crystal & symmetry & method & result \\
\hline
MgAg$_2$Zn$_2$ & #127 & DFT (r2SCAN) & resistivity times mean free path along worst axis 17.2 ×10⁻¹⁶ Ω m² \\
Na$_2$SrI$_4$ & #74 & r2SCAN+rVV10 & nearest neighbours (Na–I) 3.01 Å; nearest neighbours (Sr–I) 3.25 Å \\